hydrogen-terminated Si(001) 2×1 surface, band of the bend of SiH bonded to B and two Si (mixed with the wag of BH2 bonded to two Si; the lower in wavenumber of 2 such; one mode per cell) at the reacting site after the step BH3(g) + H* → BH2* + H2(g) (at a surface Si atom), cell area 2.4 nm² | DFT-PBEsol (remark: not checked against measurements; the product may have lower forms) | IIR per cell (E ⊥ surface): 0.4 km/mol
SiO2(101) (α-cristobalite, 4.9 single silanols/nm²), band of the symmetric Si-Cl stretch of Cl bonded to Si (mixed with the skeletal bend at Si bonded to C, two Cl and O; one mode per cell) at the reacting site after the step O-H* + Si(nPr)Cl3 → O-Si(nPr)Cl2* + HCl, cell area 1.6 nm² | r²SCAN+rVV10 (remark: not checked against measurements; the product may have lower forms) | IIR per cell (E ⊥ surface): 6.7 km/mol